First-principles data

HgCdGeSe4 (I-4) / r2SCAN+rVV10 / electric field gradient (EFG) V_zz at cadmium nuclei 2.02 ×10²¹ V/m² / EFG asymmetry parameter η at the Cd site 0.00 / electric field gradient (EFG) V_zz at germanium nuclei -0.89 ×10²¹ V/m² / EFG asymmetry parameter η at the Ge site 0.00 / abs(C_Q) for Ge 4.24 MHz / highest-frequency Ge NQR line 0.707 MHz
Np₃CdK₄O₁₂ (Im-3m) / r2SCAN+U / distance between the nearest neptunium and oxygen atoms 1.94 angstrom / distance between the nearest cadmium and oxygen atoms 2.32 angstrom / distance between the nearest potassium and oxygen atoms 3.01 angstrom
ScNi5Al4 (P4/mmm) / DFT-r2SCAN / imaginary dielectric function ε_2 (interband only) at 3 eV 10 / imaginary dielectric function ε_2 (interband only) at 5 eV 8.5
Ga₂InSe₄ (P-42m) / r2SCAN+rVV10 (remark: elastically unstable) / elastic stiffness C11 39.8 GPa / elastic stiffness C12 39.5 GPa / elastic stiffness C13 32.1 GPa / elastic stiffness C33 23.7 GPa / elastic stiffness C44 -3.7 GPa / elastic stiffness C66 2.8 GPa
C8H8Cd2N16 (P21/c) / r2SCAN+rVV10 / m_e* at 19° from a 17 m_e
Pt₂BaO₄ (I4₁/a) / DFT-r2SCAN / reflectivity (450 nm) 16 % / reflectivity (550 nm) 7 % / reflectivity (633 nm) 3 % / reflectivity (650 nm) 4 %
VRb₃Cs₃Br₈ (R-3m) / r2SCAN+U+rVV10 / distance between the nearest vanadium and bromine atoms 2.72 angstrom / distance between the nearest rubidium and bromine atoms 3.36 angstrom / distance between the nearest cesium and bromine atoms 3.53 angstrom
Pt₄Pd₃Mn (I4/mmm) / DFT-r2SCAN / elastic stiffness C11 277 GPa / elastic stiffness C12 206 GPa / elastic stiffness C13 170 GPa / elastic stiffness C33 269 GPa / elastic stiffness C44 87.8 GPa / elastic stiffness C66 117 GPa
TiKIO₆ (P312) / DFT-r2SCAN / formation energy per atom -1.65 eV per atom
L12 PtCo₃ / DFT-r2SCAN / logarithmic derivative of the magnetic moment with respect to volume 0.34 / bulk modulus −V(∂P/∂V) 204 GPa
BaTe₃ (Pmm2) / r2SCAN+rVV10 / mean interband ε″ (800–2500 nm) 9.0
Sn₃GaNb₁₂ (Pmmm) / DFT-r2SCAN / formation energy per atom -0.22 eV per atom
AmLi₂Br₆ (P-31m) / r2SCAN+rVV10 / magnetic moment per atom 0.00 μ_B/atom
Pb₃GeO₅ (P2₁) / r2SCAN shifted to the HSE06 gap / refractive index (589 nm, 27° from c) 2.26 / real part of the refractive index for E ∥ b at 589 nm 2.33 / refractive index n at 30° from [100] (λ = 589 nm) 2.34
FeN (F-43m) / DFT-r2SCAN / electron effective mass m_n* (density of states) 0.94 m_e / conduction band effective density of states N_c at room temperature 2.3e+19 per cm³ / energy separation to the next conduction band of the same spin 0.77 eV / hole effective mass m_p* 0.68 m_e / m_h* (DOS) 1.7 m_e / effective density of states in the valence band at room temperature 5.5e+19 per cm³
C20H16Br2Fe2 (P21/c) / r2SCAN+rVV10 / formation energy per atom 0.06 eV per atom
Zn₄Sc₃Ca (P4/mmm) / DFT-r2SCAN / distance between the nearest scandium and zinc atoms 2.87 angstrom / distance between the nearest calcium and zinc atoms 3.03 angstrom
NbPaIn₂O₈ (Cmmm) / DFT-HSE06 / calculated smallest valence-to-conduction band separation at the same k-point 4.20 eV / calculated band gap with SOC 4.07 eV / calculated minimum direct band gap with spin-orbit coupling 4.07 eV
GaY₄Ge₃ (Pmm2) / DFT-r2SCAN / imaginary dielectric function ε_2 (interband only) at 3 eV 14 / imaginary dielectric function ε_2 (interband only) at 5 eV 9.2
ZnK₄O₃ (P-1) / DFT-r2SCAN / bulk modulus B 30 GPa
Zn₄AsNCl₂ (I-4) / r2SCAN shifted to the HSE06 gap / calculated blueshift of the absorption onset from the bandgap 0.14 eV / photon energy at which the direct absorption coefficient reaches 10 μm⁻¹ 3.78 eV / direct contribution to the absorption coefficient at 589 nm 0.00 per μm / ideal solar cell efficiency η (thickness L = 0.5 μm, direct absorption) 11.7 %
PtCs₂Br₂Cl₄ (I4/mmm) / DFT-r2SCAN / r2SCAN band gap without spin-orbit coupling 1.77 eV
Al₂Ca (Imma) / DFT-r2SCAN / absorption cross section per particle volume (C_abs/V) for a small sphere immersed in water, 400 to 700 nm 11 μm²/μm³ / absorption cross section per particle volume (C_abs/V) for a small sphere immersed in water, 700 to 1350 nm 4.4 μm²/μm³
Ba2V3HP6O22 (P-1) / r2SCAN+U / electron effective mass m_n* (density of states) 14 m_e / conduction band effective density of states N_c at room temperature 1.3e+21 per cm³ / energy separation to the next conduction band of the same spin 0.01 eV / energy separation to the opposite-spin conduction band minimum 1.28 eV / hole effective mass m_p* 16 m_e / m_h* (DOS) 5.8 m_e
AlZn₂Rh (I-4m2) / DFT-r2SCAN / imaginary dielectric function ε_2 (interband only) at 0.5 eV 9.7 / imaginary dielectric function ε_2 (interband only) at 0.75 eV 14 / imaginary dielectric function ε_2 (interband only) at 1 eV 23 / imaginary dielectric function ε_2 (interband only) at 1.25 eV 23 / imaginary dielectric function ε_2 (interband only) at 1.5 eV 17 / imaginary dielectric function ε_2 (interband only) at 2 eV 13
C₆H₆N₄S₂ (P2₁/c) / DFT-HSE06 / calculated smallest valence-to-conduction band separation at the same k-point 3.62 eV / calculated band gap with SOC 3.62 eV
AlBaAs₂ (Immm) / r2SCAN+rVV10 / imaginary dielectric function ε_2 (interband only) at 3 eV 5.7 / imaginary dielectric function ε_2 (interband only) at 5 eV 12
AlPtTa₂ (P4mm) / DFT-r2SCAN / N(E_F) 0.42 per eV per atom
GaInCu₂Se₄ (I-4) / DFT-r2SCAN / shear modulus 27.2 GPa / Young's modulus 71.7 GPa / Poisson's ratio σ 0.32 / theoretical density 5.62 g/cm^3 / bulk modulus −V(∂P/∂V) 65.3 GPa / elastic anisotropy (universal index) 0.85
ScYLa₂O₆ (P2₁/c) / DFT-r2SCAN / hydrostatic pressure coefficient of the energy gap 10.6 meV/GPa / calculated V(dE_g/dV) -1.64 eV / calculated dE_g^dir/d ln V -1.91 eV / bulk modulus −V(∂P/∂V) 155 GPa
Sn₂Ni₉Mo (P4/mmm) / DFT-r2SCAN / distance between the nearest molybdenum and nickel atoms 2.51 angstrom / closest Ni–Ni contact distance 2.51 angstrom / distance between the nearest nickel and tin atoms 2.59 angstrom
PuUK₂O₆ (Fm-3m) / r2SCAN+U / net magnetization 0.29 T